PET-OMat-S+D3(BJ) (machine-learned potential) run on Ga₂B₂AsPSb₂ [C2] finished: G_VRH = 52.79 GPa, polycrystalline Young's modulus (Hill) = 131.1 GPa, highest phonon frequency at q = 0 for the cell used in the calculation = 637.8 cm^-1, excess enthalpy over a mechanical mixture of I212121 GaBPSb and I212121 GaBAsSb = -3.309 meV atom⁻¹, Hill-averaged Poisson ratio = 0.242, empirical-model Hv = 7.972 GPa
HSE06 run on BeCu₂SnSe₄ [I4̄2m], on the lattice of BeCu2SnS4 finished: calculated minimum direct energy gap = 0.964 eV
HSE06 run on Co₃RuGeSi₃ [R3] finished: density of electronic states g(E) within roughly 0.2 eV on either side of the Fermi level = 0.113 states/eV per atom, DOS spin polarization near EF = 100 %, largest atomic spin magnetic moment = 1.209 μ_B
vdW-DF3-opt2 run on Mg₃ZnSeTe₃ [Cm] (remark: doubtful: it includes the strain energy of another functional's geometry) finished: heat of formation = -0.8 eV per atom
mBJ run on Mg₃Zn₄S₅Se₂ [R3m], +3.6% shear strain between [0001] and [11-20] finished: calculated bandgap = 3.3 eV
GGA-PBEsol run on MgZnSe2 [R3m] finished: elastic Debye temperature θD = 251.1 K
GGA-PBEsol run on Au₂SiS₃ [Cc], on the lattice of Au2GeS3 finished: calculated minimum direct energy gap = 0.806 eV
r²SCAN run on Y₂ScInO [P4/mmm] finished: cell length a = 4.804 Å, lattice parameter c = 4.423 Å, calculated density = 5.751 g/cm³, average distance from each atom to its closest neighbor = 2.498 Å
r²SCAN run on RbCa2Cl5 [Immm], at 3 GPa finished: mean atomic volume = 25 Å³ per atom
PET-OMat-S (machine-learned potential) run on Nb2AlSiGe [Imm2] finished: mean atomic volume = 16 Å³ per atom
SevenNet-0 (machine-learned potential) run on YCa₂SbO₆ [R3] finished: G_VRH = 63.62 GPa, polycrystalline Young's modulus (Hill) = 163.7 GPa, elastic stiffness coefficient c11 = 235.8 GPa, elastic stiffness coefficient c12 = 104.6 GPa, elastic stiffness coefficient c13 = 86.62 GPa, elastic stiffness coefficient c33 = 155.8 GPa
HISS run on SrRu₂GeAs [I4mm] finished: compression modulus = 91 GPa
mBJ run on Cs₂LiIrCl₆ [P3̄m1] (remark: doubtful) finished: hole effective mass (harmonic mean over directions) = 4.029 m0
PBE0 run on BiPO₄ [Cmcm], at 8 GPa finished: calculated bandgap = 5.9 eV; vs experimental value: BiPO4 (phase not stated) at ambient pressure: band gap = 3.85 eV
GGA-PBEsol run on MgY₃S [Pm3̄m] finished: compression modulus = 63 GPa
GGA-PBEsol run on CaPdBi₂O₆ [R3], on the lattice of SrPdBi2O6 (remark: doubtful) finished: static dielectric constant κ = 34